{"formula": "HfSiO4", "sg": "I41/amd", "case": "La on Hf's site next to interstitial H, in its lowest form at each charge", "xc": "HSE06", "remark": "not checked against measurements", "relaxation volume of the defect with charge 0 [Å3]": 19.3, "formation energy sensitivity to equibiaxial tensile strain in the (001) plane for the defect with charge 0, ∂E_form/∂ε [meV/%]": -408, "rate of change of the formation energy with uniaxial-stress tensile strain along [100], q = 0, lowest value over orientations [meV/%]": -230, "strain sensitivity of the defect formation energy under [100] uniaxial tensile stress, signed maximum over orientations (q = 0) [meV/%]": -158}
{"formula": "4H-SiC", "sg": "P63mc", "case": "Ga on Si's site next to Ga on Si's site, in its lowest form at each charge", "xc": "HSE06", "remark": "not checked against measurements", "defect relaxation volume in charge state -1 at E_F = E_VBM [Å3]": 8.9, "relaxation volume (charge state -1, electron reservoir at the CBM) [Å3]": 8.5, "strain derivative of the defect formation energy, dE_f/dε, for biaxial tension in the (001) plane, q = -1, E_F at the VBM [meV/%]": -156, "dE_f/dε for uniaxial stress ∥ [100] (ε > 0 in tension, q = -1, E_F = E_VBM, min. over orientations) [meV/%]": -95, "max. dE_f/dε over orientations (uniaxial stress ∥ [100], tensile ε > 0, q = -1, E_F = E_VBM) [meV/%]": 5}
{"formula": "θ-aluminum oxide", "case": "N–H complex (N_O–H_i), energetically preferred configuration in each charge state", "xc": "DD-r2SCAN", "remark": "the pair may not be bound; not checked against measurements", "defect relaxation volume in charge state -2 at E_F = E_VBM [Å3]": 9.7, "relaxation volume (charge state -2, electron reservoir at the CBM) [Å3]": -4.8, "strain derivative of the defect formation energy, dE_f/dε, for biaxial tension in the (001) plane, q = -2, E_F at the VBM [meV/%]": -160, "strain derivative of the defect formation energy under uniaxial tension along [100], charge state -2, Fermi level at the VBM [meV/%]": -63}
{"formula": "zinc-blende GaAs", "sg": "F-43m", "case": "N on As's site next to Zn on Ga's site, in its lowest form at each charge", "xc": "DD-r2SCAN", "defect relaxation volume in charge state -1 at E_F = E_VBM [Å3]": -29.9, "relaxation volume (charge state -1, electron reservoir at the CBM) [Å3]": -48.0, "strain derivative of the defect formation energy, dE_f/dε, for biaxial tension in the (001) plane, q = -1, E_F at the VBM [meV/%]": 160, "dE_f/dε for uniaxial stress ∥ [110] (ε > 0 in tension, q = -1, E_F = E_VBM, min. over orientations) [meV/%]": 74, "max. dE_f/dε over orientations (uniaxial stress ∥ [110], tensile ε > 0, q = -1, E_F = E_VBM) [meV/%]": 83}
{"formula": "wurtzite gallium nitride", "sg": "P63mc, No. 186", "case": "Sn–vacancy complex (Sn_Ga–V_Ga), energetically preferred configuration in each charge state", "xc": "DD-r2SCAN", "remark": "not checked against measurements", "defect relaxation volume in charge state -2 at E_F = E_VBM [Å3]": 8.7, "relaxation volume (charge state -2, electron reservoir at the CBM) [Å3]": -3.3, "strain derivative of the defect formation energy, dE_f/dε, for biaxial tension in the (001) plane, q = -2, E_F at the VBM [meV/%]": -181, "dE_f/dε for uniaxial stress ∥ [100] (ε > 0 in tension, q = -2, E_F = E_VBM, min. over orientations) [meV/%]": -61, "max. dE_f/dε over orientations (uniaxial stress ∥ [100], tensile ε > 0, q = -2, E_F = E_VBM) [meV/%]": -60}
{"formula": "ruthenium monosilicide (RuSi)", "sg": "Pm-3m, No. 221", "case": "iodine trapped by the ruthenium vacancy, 8 Si and 6 Ru around the iodine atom", "xc": "r²SCAN", "remark": "rough, from a coarse k-mesh", "Ω_rel [Å3]": 18.5}
{"formula": "PtAl2", "sg": "Fm-3m", "case": "interstitial Cl, most stable site, Cl takes a site of Pt and pushes that atom out, Cl next to 8 Al, host Pt displaced off the lattice sites", "xc": "r²SCAN", "remark": "rough, from a coarse k-mesh", "Ω_rel [Å3]": 18.4}
{"formula": "cubic yttria", "sg": "Ia-3, No. 206", "case": "Al interstitial (Al_i), in the most stable geometry along its diffusion pathway", "xc": "r²SCAN", "remark": "a rival form or path lies close; not checked against measurements", "defect relaxation volume in charge state +1 at E_F = E_VBM [Å3]": 9.3, "relaxation volume (charge state +1, electron reservoir at the CBM) [Å3]": 13.7}
{"formula": "zincblende zinc selenide", "sg": "F-43m, No. 216", "case": "Cl–H complex (Cl_Se–H_i), energetically preferred configuration in each charge state", "xc": "r²SCAN", "remark": "not checked against measurements", "relaxation volume of the defect with charge 0 [Å3]": 4.6, "lowest (most negative or least positive) strain derivative of the formation energy among defect orientations, (001) biaxial tension, q = 0 [meV/%]": -46, "largest (most positive or least negative) strain derivative of the formation energy among defect orientations, (001) biaxial tension, q = 0 [meV/%]": 46, "rate of change of the formation energy with uniaxial-stress tensile strain along [110], q = 0, lowest value over orientations [meV/%]": -23, "strain sensitivity of the defect formation energy under [110] uniaxial tensile stress, signed maximum over orientations (q = 0) [meV/%]": 52}
{"formula": "sphalerite zinc telluride", "case": "P–vacancy complex (P_Te–V_Zn), energetically preferred configuration in each charge state", "xc": "DD-r2SCAN", "remark": "not checked against measurements", "defect relaxation volume in charge state -1 at E_F = E_VBM [Å3]": -12.4, "relaxation volume (charge state -1, electron reservoir at the CBM) [Å3]": -29.3, "minimum dE_f/dε over defect orientations for biaxial tensile strain in the (001) plane, q = -1, E_F at the VBM [meV/%]": -4, "maximum dE_f/dε over defect orientations for biaxial tensile strain in the (001) plane, q = -1, E_F at the VBM [meV/%]": 115, "dE_f/dε for uniaxial stress ∥ [110] (ε > 0 in tension, q = -1, E_F = E_VBM, min. over orientations) [meV/%]": -12, "max. dE_f/dε over orientations (uniaxial stress ∥ [110], tensile ε > 0, q = -1, E_F = E_VBM) [meV/%]": 79}
{"formula": "sinoite (disilicon dinitride oxide)", "case": "B–C complex (B_Si–C_N), energetically preferred configuration in each charge state", "xc": "r²SCAN", "remark": "not checked against measurements", "relaxation volume of the defect with charge 0 [Å3]": -9.4, "formation energy sensitivity to equibiaxial tensile strain in the (001) plane for the defect with charge 0, ∂E_form/∂ε [meV/%]": 209, "strain derivative of the defect formation energy under uniaxial tension along [100], charge state 0 [meV/%]": 149}
{"formula": "hafnia (HfO2)", "sg": "Pca21, No. 29", "case": "N–Sc complex (N_O–Sc_Hf), energetically preferred configuration in each charge state", "xc": "HSE06", "remark": "not checked against measurements", "defect relaxation volume in charge state +1 at E_F = E_VBM [Å3]": 4.5, "relaxation volume (charge state +1, electron reservoir at the CBM) [Å3]": 5.9}
{"formula": "carbon (C)", "sg": "Fd-3m, No. 227", "case": "substitutional Hf atom (Hf_C), energetically preferred configuration in each charge state", "xc": "r²SCAN", "relaxation volume of the defect with charge 0 [Å3]": 16.0, "formation energy sensitivity to equibiaxial tensile strain in the (001) plane for the defect with charge 0, ∂E_form/∂ε [meV/%]": -805, "rate of change of the formation energy with uniaxial-stress tensile strain along [110], q = 0, lowest value over orientations [meV/%]": -518, "strain sensitivity of the defect formation energy under [110] uniaxial tensile stress, signed maximum over orientations (q = 0) [meV/%]": -276}
{"formula": "calcium fluoride (CaF2)", "sg": "Fm-3m, No. 225", "case": "He interstitial (He_i), in the most stable geometry along its diffusion pathway", "xc": "r²SCAN", "remark": "not checked against measurements", "relaxation volume of the defect with charge 0 [Å3]": 2.4}
{"formula": "β-silicon nitride", "case": "Hf–P complex (Hf_Si–P_Si), energetically preferred configuration in each charge state", "xc": "HSE06", "remark": "not checked against measurements", "defect relaxation volume in charge state -1 at E_F = E_VBM [Å3]": 12.7, "relaxation volume (charge state -1, electron reservoir at the CBM) [Å3]": 10.5, "strain derivative of the defect formation energy, dE_f/dε, for biaxial tension in the (001) plane, q = -1, E_F at the VBM [meV/%]": -361, "dE_f/dε for uniaxial stress ∥ [100] (ε > 0 in tension, q = -1, E_F = E_VBM, min. over orientations) [meV/%]": -356, "max. dE_f/dε over orientations (uniaxial stress ∥ [100], tensile ε > 0, q = -1, E_F = E_VBM) [meV/%]": 26}
{"formula": "anatase titanium dioxide", "case": "Zn interstitial (Zn_i), in the most stable geometry along its diffusion pathway", "xc": "r²SCAN", "remark": "not checked against measurements", "defect relaxation volume in charge state +2 at E_F = E_VBM [Å3]": 8.0, "relaxation volume (charge state +2, electron reservoir at the CBM) [Å3]": 6.9}
{"formula": "w-aluminum nitride", "case": "S–Si complex (S_N–Si_Al), energetically preferred configuration in each charge state", "xc": "DD-r2SCAN", "remark": "not checked against measurements", "defect relaxation volume in charge state +1 at E_F = E_VBM [Å3]": 10.8, "relaxation volume (charge state +1, electron reservoir at the CBM) [Å3]": 17.9, "strain derivative of the defect formation energy, dE_f/dε, for biaxial tension in the (001) plane, q = +1, E_F at the VBM [meV/%]": -81, "dE_f/dε for uniaxial stress ∥ [100] (ε > 0 in tension, q = +1, E_F = E_VBM, min. over orientations) [meV/%]": -36, "max. dE_f/dε over orientations (uniaxial stress ∥ [100], tensile ε > 0, q = +1, E_F = E_VBM) [meV/%]": -14}
{"formula": "rhombohedral LaAlO3", "sg": "R-3c", "case": "vanadium (V, which isn't a vacancy) on Al's site, in its lowest form at each charge", "xc": "r²SCAN", "remark": "rough, as the host's stress is far from linear; not checked against measurements", "relaxation volume of the defect with charge 0 [Å3]": 6.2}
{"formula": "zincblende indium phosphide", "sg": "F-43m, No. 216", "case": "Ni at the In position (Ni_In), energetically preferred configuration in each charge state", "xc": "DD-r2SCAN", "defect relaxation volume in charge state -1 at E_F = E_VBM [Å3]": -16.7, "relaxation volume (charge state -1, electron reservoir at the CBM) [Å3]": -30.7, "strain derivative of the defect formation energy, dE_f/dε, for biaxial tension in the (001) plane, q = -1, E_F at the VBM [meV/%]": 67, "dE_f/dε for uniaxial stress ∥ [110] (ε > 0 in tension, q = -1, E_F = E_VBM, min. over orientations) [meV/%]": 21, "max. dE_f/dε over orientations (uniaxial stress ∥ [110], tensile ε > 0, q = -1, E_F = E_VBM) [meV/%]": 46}
{"formula": "alpha-quartz SiO2", "sg": "P3221", "case": "S on O's site next to interstitial Cu, in its lowest form at each charge", "xc": "r²SCAN", "remark": "not checked against measurements", "defect relaxation volume in charge state +1 at E_F = E_VBM [Å3]": 29.8, "relaxation volume (charge state +1, electron reservoir at the CBM) [Å3]": 44.7, "strain derivative of the defect formation energy, dE_f/dε, for biaxial tension in the (001) plane, q = +1, E_F at the VBM [meV/%]": -126, "dE_f/dε for uniaxial stress ∥ [100] (ε > 0 in tension, q = +1, E_F = E_VBM, min. over orientations) [meV/%]": -59, "max. dE_f/dε over orientations (uniaxial stress ∥ [100], tensile ε > 0, q = +1, E_F = E_VBM) [meV/%]": -41}
{"formula": "tungsten disilicide (WSi2)", "sg": "I4/mmm, No. 139", "case": "carbon trapped by the tungsten vacancy, nearest neighbors of C: 5 Si", "xc": "r²SCAN", "remark": "rough, from a coarse k-mesh", "Ω_rel [Å3]": 1.3}
{"formula": "cassiterite (tin dioxide)", "case": "Ga–Ta complex (Ga_Sn–Ta_Sn), energetically preferred configuration in each charge state", "xc": "HSE06", "remark": "not checked against measurements", "defect relaxation volume in charge state +1 at E_F = E_VBM [Å3]": -5.2, "relaxation volume (charge state +1, electron reservoir at the CBM) [Å3]": 3.6}
{"formula": "zirconium diboride (ZrB2)", "sg": "P6/mmm, No. 191", "case": "Cl diffusing interstitially, Cl in 2-fold B coordination at the rate-determining saddle point for three-dimensional diffusion", "xc": "r²SCAN", "remark": "rough, from a coarse k-mesh", "Ω_rel [Å3]": 24.1}
{"formula": "nickel monosilicide (NiSi)", "sg": "Pnma, No. 62", "case": "N at a vacancy of Ni near Ni on Si's site", "xc": "r²SCAN", "remark": "another form has nearly the same energy", "ΔV_rel, 192-site supercell [Å3]": 0.6, "shortest defect–Si distance [Å]": 1.75, "Bader charge of the N defect atom [e]": -1.99}